Calculated properties

DFT (PBEsol) predicts that a (110)-oriented surface of TiPdNiAl (F$\bar{4}$3m) (8.5 Å thick) has a density of states within about 0.2 eV of the Fermi energy of 0.761 states/eV per atom.
hybrid DFT (HSE06) gives a (100)-oriented surface of Ti$_{4}$NiGe$_{3}$ (I4/mcm) (9.7 Å thick) a density of states within about 0.2 eV of the Fermi energy of 0.390 states/eV per atom, a spin polarization near the Fermi level of -14.96 % and a largest on-site spin moment of 0.969 μ_B.
DFT (r2SCAN) gives a (100)-oriented surface of CrNi$_{4}$ (I4/m) (8.3 Å thick) (remark: doubtful) a density of states within about 0.2 eV of the Fermi energy of 1.327 states/eV per atom.
HSE12s+SOC gives CaY$_{2}$Au$_{3}$ (P4/mmm) a density of states within about 0.2 eV of the Fermi energy of 0.488 states/eV per atom.
DFT (PBEsol) predicts that the (110) surface of ScNiCu (I4mm) (11.3 Å film) has a density of states within about 0.2 eV of the Fermi energy of 0.700 states/eV per atom.
GAM gives the (101) surface of Ti4IrCo (P4/mmm) (11.5 Å film) a density of states within about 0.2 eV of the Fermi energy of 0.979 states/eV per atom, a spin polarization near the Fermi level of 1.03 % and a largest on-site spin moment of 0.129 μ_B.
vdW-DF3-opt1 gives a (100)-oriented surface of Nb$_{2}$CuSi$_{2}$ (Immm) (7.3 Å thick) a density of states within about 0.2 eV of the Fermi energy of 0.744 states/eV per atom.
DFT (PBEsol) predicts that FrCuAs (C2/m) has a density of states within about 0.2 eV of the Fermi energy of 0.691 states/eV per atom.
DFT (PBEsol) predicts that a (110)-oriented surface of Ru$_{4}$NiAl$_{5}$ (P4/mmm) (8.4 Å thick) has a density of states within about 0.2 eV of the Fermi energy of 0.771 states/eV per atom.
vdW-DF-cx predicts that CoCu$_{2}$Al$_{3}$ (P3m1) has a density of states within about 0.2 eV of the Fermi energy of 0.493 states/eV per atom, a spin polarization near the Fermi level of -6.92 % and a largest on-site spin moment of 0.505 μ_B.
TASK gives a (101)-oriented surface of CoIn$_{2}$ (I4/mcm) (10.5 Å thick) (remark: doubtful) a density of states within about 0.2 eV of the Fermi energy of 0.568 states/eV per atom.
r2SCAN+D3(BJ) predicts that Nb3PdS6 (R-3) has a density of states within about 0.2 eV of the Fermi energy of 0.689 states/eV per atom.
r2SCAN+SOC gives a (001)-oriented surface of HfRhAl (Pnma) (11.2 Å thick) a density of states within about 0.2 eV of the Fermi energy of 0.516 states/eV per atom.
DFT (PBEsol) gives a (10$\bar{1}$0)-oriented surface of TaRu$_{5}$ (P$\bar{6}$2m) (4.1 Å thick) a density of states within about 0.2 eV of the Fermi energy of 1.302 states/eV per atom.
OFR2 predicts that LaHfAs$_{2}$ (R$\bar{3}$m) has a density of states within about 0.2 eV of the Fermi energy of 0.406 states/eV per atom and an average electron speed at the Fermi level of 5.976 10⁵ m/s.
DFT (PBEsol) gives a (11$\bar{2}$0)-oriented surface of MgAlB$_{4}$ (P6/mmm) (6.1 Å thick) a density of states within about 0.2 eV of the Fermi energy of 0.287 states/eV per atom.
DFT (LDA) gives a (001) film of WNiSi (about 10 Å thick (on the ordered crystal's own axes), with Mo for the outermost W) a density of states within about 0.2 eV of the Fermi energy of 0.629 states/eV per atom.
hybrid DFT (HSE06) gives a (110)-oriented surface of Ti$_{2}$RuNi$_{2}$Al$_{5}$ (P4/mmm) (6.2 Å thick) a density of states within about 0.2 eV of the Fermi energy of 0.499 states/eV per atom.
DFT (PBEsol) predicts that a (110)-oriented surface of CoPtSi (F$\bar{4}$3m) (5.8 Å thick) has a density of states within about 0.2 eV of the Fermi energy of 0.879 states/eV per atom, a spin polarization near the Fermi level of -61.30 % and a largest on-site spin moment of 0.998 μ_B.
DFT (LDA) predicts that a (110)-oriented surface of MgSc$_{4}$Al$_{5}$ (P4/mmm) (8.9 Å thick) has a density of states within about 0.2 eV of the Fermi energy of 0.782 states/eV per atom.
v2-sregTM predicts that the (100) surface of Sc2Ge (P4/nmm) (10.1 Å film) has a density of states within about 0.2 eV of the Fermi energy of 1.007 states/eV per atom.
hybrid DFT (HSE06) predicts that a (101)-oriented surface of NbV$_{4}$Mn$_{5}$ (P4/mmm) (5.6 Å thick) has a density of states within about 0.2 eV of the Fermi energy of 0.472 states/eV per atom.
HISS predicts that a (100)-oriented surface of La$_{2}$Rh$_{2}$Pd (P4/mbm) (7.4 Å thick) has a density of states within about 0.2 eV of the Fermi energy of 0.201 states/eV per atom.
hybrid DFT (HSE06) predicts that a (010)-oriented surface of W$_{6}$Mo (Fmmm) (8.9 Å thick) (remark: doubtful) has a density of states within about 0.2 eV of the Fermi energy of 0.584 states/eV per atom.